First-principles data

DFT-PBEsol gives Be replacing Bi (BeBi) in tetragonal Bi2O2Te [I4/mmm, No. 139] (1 of 10 replaced) an average DOS within approximately ±0.4 eV of the Fermi level of 0.151 states/eV per atom. DFT-PBEsol predicts that Ru replacing Fe (RuFe) in triclinic Fe2Co3Ni3 [P-1, No. 2] (1 of 8 replaced) has an average DOS within approximately ±0.4 eV of the Fermi level of 1.237 states/eV per atom, a DOS spin polarization near E_F of -39.50 %, a net spin magnetization integrated over the cell of 43.42 μ_B and a largest atomic spin magnetic moment of 2.292 μ_B.